DFT-r2SCAN gives Bi substituting for Sn (site 3 of 3) in SnSi<sub>3</sub> [Pm, monoclinic] (1 out of 6) a lattice constant a of 7.037 Å, a lattice constant b of 4.020 Å, a lattice constant c of 9.936 Å, a mean distance from the doped site to its 4 nearest neighbours of 2.736 Å and a change in volume per atom of 0.545 %. DFT-PBEsol gives SrLaTeSe(11-20) [R3m, rhombohedral] (slab thickness = 4.4 Å) a density of states within about 0.2 eV of the Fermi level of 0.922 states/eV per atom. optB86b-vdW predicts that SrRuSb<sub>2</sub>(1 0 0) [P4/nmm, tetragonal] (slab thickness = 10.9 Å) (remark: doubtful: it includes the strain energy of another functional's geometry) has a surface energy of 1.13 J/m². DFT-r2SCAN predicts that MnFe<sub>7</sub> [Cmmm, orthorhombic] has a net magnetic moment of 2.80 μB per atom. optB86b-vdW gives the (11-20) surface of CsNaPH [P3m1] (15.2 Å film) an ionization potential of 3.05 eV. SevenNet-l3i5 (machine-learned potential) predicts that the neutral Bi vacancy in Ti<sub>4</sub>C<sub>3</sub>Bi [R-3m, rhombohedral] (32-site supercell, all Δμ = 0 relative to the elemental phases) has a formation energy of 0.36 eV. DFT-HSE06 gives RuPSe [P21/c] a theoretical widest gap near the Fermi level of 0.838 eV and a theoretical gap between filled and empty levels of 0.838 eV. BEEF-vdW gives HgZn<sub>2</sub>O<sub>3</sub>(0 1 0) [Fdd2, orthorhombic] (slab thickness = 10.2 Å) a theoretical band gap of 0.65 eV. DFT-r2SCAN gives TiRhAs [F-43m, cubic] a lattice constant a of 5.860 Å, a density of 7.449 g/cm³, a mean distance to the nearest neighbour of 2.538 Å and a shortest distance between two atoms of 2.538 Å. DFT-r2SCAN gives In substituting for Ga (site 3 of 4) in Ga4Al3AsSb6 [Cm] (1 in 12) a lattice constant a of 7.498 Å, a lattice constant b of 4.317 Å, a lattice constant c of 24.80 Å, a mean distance from the doped site to its 4 nearest neighbours of 2.788 Å and a change in volume per atom of 0.982 %. DFT-r2SCAN predicts that Ga substituting for Cd (site 4 of 4) in CdZnO<sub>2</sub> [Cm, monoclinic] (1 out of 8) has a substitution energy of -1.79 eV. r²SCAN+SOC gives Y<sub>2</sub>PtIn [P4/mmm, tetragonal] a theoretical band gap of 0.00 eV. DFT-r2SCAN gives TaFeRhZn(1 1 0) [F-43m, cubic] (slab thickness = 10.6 Å) a density of states within about 0.2 eV of the Fermi level of 0.546 states/eV per atom, a spin polarisation near the Fermi level of -16.25 % and a largest spin moment on one atom of 2.580 μB. DFT-PBEsol predicts that CoCuSn<sub>2</sub>(10-10) [P-3m1, trigonal] (slab thickness = 13.8 Å) has a work function of 4.29 eV. DFT-r2SCAN gives KCuSiC [P4mm, tetragonal] a mean electron effective mass of 0.37 electron masses. PET-OMat-S (machine-learned potential) gives a neutral Al-on-Co antisite (next to 12 Co) in Co7Al [Fm-3m] (32-atom cell, Al-rich) a formation energy of -1.12 eV. MN12-L gives ScNi4Ga [F-43m] a density of states within about 0.4 eV of the Fermi level of 0.683 states/eV per atom. DFT-PBEsol gives Na substituting for In in rhombohedral indium sesquioxide (1 out of 16) a substitution energy of 4.20 eV. DFT-HSE06 gives NbCo [P2<sub>1</sub>/m, monoclinic] a density of states within about 0.4 eV of the Fermi level of 0.434 states/eV per atom. DFT (LDA) gives Pb substituting for Bi in MgIn<sub>8</sub>Bi<sub>6</sub> [R-3, rhombohedral] (1 out of 12) (remark: doubtful: it includes the strain energy of another functional's geometry) a substitution energy of 0.08 eV. rVV10 gives a two-dimensional structure of InSb<sub>5</sub>Se<sub>4</sub>Te<sub>5</sub> [Cm, monoclinic] (1-layer-thick film) (remark: doubtful) a mean electron effective mass of 0.15 electron masses. DFT-HSE06 gives CuInGa<sub>3</sub>(0 1 0) [P2<sub>1</sub>/m, monoclinic] (slab thickness = 7.8 Å) a work function of 4.25 eV. r²SCAN+SOC gives K substituting for La (next to 1 Bi, 3 Sb and 2 Te) in La6BiSb3Te2 [P-1] (1 in 18) (remark: doubtful: it includes the strain energy of another functional's geometry) a substitution energy of 1.50 eV. DFT-PBEsol gives Sn2Ni4SeS5 [Cm] a mean distance from Se to its 3 nearest neighbours of 2.378 Å and a mean distance from S to its 3 nearest neighbours of 2.245 Å.